Computed values

- LaAuCuGa (R3m): HSE12s+SOC atomic volume 21.4 Å^3/atom
- Al4NAs2P (I-4): LDA lowest optical-branch frequency at the BZ center (negative for an imaginary mode) 120.9 cm^-1
- HfTi5C6 (#164): PBEsol elastic modulus C33 488.4 GPa, elastic modulus C44 198.5 GPa, Poisson's ratio (Voigt–Reuss–Hill average) 0.213, longitudinal wave velocity of the polycrystalline aggregate 8.800 km s⁻¹, transverse wave speed c_T in a polycrystalline solid 5.316 km s⁻¹, Debye temperature derived from elastic moduli 804.4 K
- FeAl2Si (#194): r2SCAN (remark: without LO-TO splitting) top zone-centre optical mode 422 cm^-1